AlOF in the amorphous phase, ligand transfer F* + SiCl(CH3)3 → Cl* + SiF(CH3)3, which hands Cl to a top Al atom (originally bonded to 4 F and 2 O), 1.39 nm² cell by r2SCAN+rVV10 (remark: one site of one small amorphous model; the starting site has a lower form) -> length of the new Cl-Al bond in the product 2.60 Å